DFT results

Within r2SCAN meta-GGA, O_i near the SiO<sub>2</sub>/4H-SiC(1-100) interface (in 4H-SiC at 5.5 Å from interface 2, charge-dependent bonding: 1 C + 1 Si (0), 4 Si (-2)) (remark: one site in one model; one charge is only metastable; the same calculation in HSE06 missed its lab check) is found to have an ε(0/-1) − E<sub>VBM</sub>, 4H-SiC of 2.97 eV.